Calculated properties

Formula  Symmetry  Theory  Remark  Formation energy [eV atom⁻¹]
monoclinic Ga₄NPAs₂  Pm  vdW-DF3-opt2  doubtful: it includes the strain energy of another functional's geometry  -0.23